Crystal  Symmetry  Functional  Result
IO8PaSc2  Cmmm  DFT-r2SCAN  calculated smallest valence-to-conduction band separation at the same k-point 2.63 eV; calculated band gap in the presence of spin-orbit coupling 2.18 eV
AlBa2CrTe5  Cmc2_1  DFT-HSE06  calculated smallest valence-to-conduction band separation at the same k-point 1.12 eV; calculated band gap in the presence of spin-orbit coupling 0.57 eV
CdCs2I6Sn  Fm-3m  r2SCAN+rVV10  calculated smallest valence-to-conduction band separation at the same k-point 1.63 eV; calculated band gap in the presence of spin-orbit coupling 0.71 eV
Cs3Mg2PaS6  C2/m  r2SCAN+rVV10  calculated smallest valence-to-conduction band separation at the same k-point 2.33 eV; calculated band gap in the presence of spin-orbit coupling 2.20 eV
C10H9NO3S  P-1  r2SCAN+rVV10  calculated smallest valence-to-conduction band separation at the same k-point 3.67 eV
Cl6CsNp2  C2/m  DFT-HSE06  calculated smallest valence-to-conduction band separation at the same k-point 1.42 eV
La4LiO8Pd  Cmmm  DFT-HSE06  calculated smallest valence-to-conduction band separation at the same k-point 1.24 eV
NaBa4CuO4(CO3)2  I-42m  DFT-HSE06  calculated smallest valence-to-conduction band separation at the same k-point 3.54 eV; calculated band gap in the presence of spin-orbit coupling 2.80 eV